[DFT (PBE)] ZrO2 [Pnma], zirconium-site niobium (Nb_Zr), 1/8 substitution: net μ_spin per cell = 0.999 μB
[SCAN] Zn3Si2GeN6 [P31m], silicon-site aluminum (Al_Si), 1/6 substitution (remark: doubtful: the moment doesn't fit the electron count, so bands are partly filled on this k-mesh): net μ_spin per cell = 0.705 μB, largest on-site spin moment = 0.124 μB
[DFT (PBE)] In2GaAlO6 [R3], Cd substituting for Al, 1 in 4: net μ_spin per cell = 1 μB, largest on-site spin moment = 0.114 μB
[r2SCAN+rVV10] tohdite (HAl5O8), aluminum-site silicon (Si_Al) (site 1 of 3), 1/10 substitution: net μ_spin per cell = 1 μB, largest on-site spin moment = 0.161 μB
[r2SCAN+D3(BJ)] Sn2SSe3 [P-3m1], Nb substituting for Sn (next to 6 Se), 8.33% Nb (remark: doubtful): net μ_spin per cell = 0.250 μB, largest on-site spin moment = 0.113 μB
[DFT (PBEsol)] Pt3SSe5, sulfur-site antimony (Sb_S) in a sheet, 1/4 substitution: net μ_spin per cell = 1 μB, largest on-site spin moment = 0.071 μB
[DFT (r2SCAN)] ferroelectric TaLiO3 [R3c], neutral lithium-on-tantalum antisite defect (Li_Ta), cell size N_atoms = 40: net μ_spin per cell = 4 μB, largest on-site spin moment = 0.784 μB
[PW91] ZrHfSi2O8 [I-4], neutral zirconium vacancy defect (Vac_Zr), cell size N_atoms = 60: net μ_spin per cell = 4 μB, largest on-site spin moment = 0.461 μB
[DFT (PBEsol)] TiGeO4 [I4_1/a], neutral germanium vacancy defect (Vac_Ge), cell size N_atoms = 24: net μ_spin per cell = 3.999 μB, largest on-site spin moment = 0.579 μB
[DFT (r2SCAN)] spinel Ga2MgO4, neutral magnesium-on-gallium antisite defect (Mg_Ga), cell size N_atoms = 28 (remark: doubtful): net μ_spin per cell = 0.002 μB, largest on-site spin moment = 0.061 μB
[DFT (r2SCAN)] Mg2TiGeO6 [R3], neutral Ti-on-Mg antisite (site 2 of 2), 40-atom cell: net μ_spin per cell = 2 μB, largest on-site spin moment = 0.667 μB
[DFT (LDA)] Sc3AlN4 [C2/m], neutral Sc vacancy (site 2 of 2), 32-atom cell (remark: doubtful): net μ_spin per cell = 0.194 μB, largest on-site spin moment = 0.108 μB
[DFT (PBE)] Li4H3O3Br [P2_1/m], lithium-site cobalt (Co_Li) (site 1 of 3), x_Co = 12.5%: net μ_spin per cell = 2 μB, largest on-site spin moment = 1.801 μB
[rev-vdW-DF2] GeSb2Se4, selenium-site arsenic (As_Se) (site 4 of 4) in a sheet, 1/16 substitution (remark: doubtful): net μ_spin per cell = 0.243 μB, largest on-site spin moment = 0.021 μB
[vdW-DF2] ordered GaP0.75As0.25 [R-3m], arsenic-site silicon (Si_As), 1/4 substitution (remark: doubtful): net μ_spin per cell = 0.270 μB, largest on-site spin moment = 0.058 μB
[DFT (PBE)] hcp Ni [P6_3/mmc], neutral oxygen interstitial defect (O_i), cell size N_atoms = 36 (remark: doubtful): net μ_spin per cell = 23.83 μB
[DFT (PBEsol)] rutile MgF2 [P4_2/mnm], neutral magnesium vacancy defect (Vac_Mg), biaxially strained by +1.5% in the (001) plane, cell of 24 atoms: net μ_spin per cell = 1.999 μB, largest on-site spin moment = 0.363 μB
[DFT (PBEsol)] SnSi5C6 [P3m1], neutral C interstitial, 36-atom cell (remark: doubtful: the moment doesn't fit the electron count, so bands are partly filled on this k-mesh): net μ_spin per cell = 1.842 μB, largest on-site spin moment = 0.336 μB
[DFT (PBEsol)] low cristobalite (SiO2), neutral hydrogen interstitial defect (H_i), cell size N_atoms = 24: net μ_spin per cell = 1 μB, largest on-site spin moment = 0.365 μB
[hybrid DFT (HSE06)] MgZn7S6Se2 [P3m1], Sb substituting for S (site 6 of 6), 5.56% Sb (remark: doubtful: differences from other cells or methods may come from unequal k-meshes, smearings or other settings): net μ_spin per cell = 0.000 μB, largest on-site spin moment = 0.000 μB
[DFT (r2SCAN)] MnCsI3 [P6_3/mmc], neutral manganese vacancy defect (Vac_Mn), cell size N_atoms = 30: net μ_spin per cell = 2.999 μB, largest on-site spin moment = 4.443 μB
[hybrid DFT (HSE06)] Cs2HfCl6 [Fm-3m], Se substituting for Cl, 1 in 24: net μ_spin per cell = 1 μB, largest on-site spin moment = 0.518 μB
[DFT (r2SCAN)] Al2GaN3 [P6_3mc], neutral nitrogen vacancy defect (Vac_N) (next to 3 Al and 1 Ga), cell size N_atoms = 48: net μ_spin per cell = 1 μB, largest on-site spin moment = 0.097 μB
[DFT (r2SCAN)] Sn2KCl5 [Fmmm], neutral chlorine vacancy defect (Vac_Cl) (4-fold site), cell size N_atoms = 32 (remark: doubtful: the cell's symmetry or starting geometry may have kept it from a lower structure): net μ_spin per cell = 1 μB, largest on-site spin moment = 0.068 μB